First-principles data

## isolated Ti impurity in HfO₂ at Δμ(O) = −3 eV
VASP (HSE06 single points, Freysoldt) results
remark: Fermi level 2 eV below the conduction edge
defect formation energy (DFE): 0.329 eV